Simulation summary

formula & symmetry & case & method & remark & result \\
\hline
titanium monoxide (TiO) & No. 189 & indium substituting for titanium (6-fold site), substituted fraction x = 1/18 & DFT (PBEsol) & - & average DOS within approximately ±0.4 eV of the Fermi level 0.172 states/eV per atom \\
FrMnBr$_{3}$ & No. 194 & (10-10) surface, d$_{slab}$ = 13.2 Å & DFT (r2SCAN) & not the ground state & electron affinity (EA) 2.61 eV \\